Ag3 Ba4 Pb4 Zn1 (Imm2, No. 44) | PBEsol | mean distance from Ag to its 3 nearest neighbours: 2.850 Å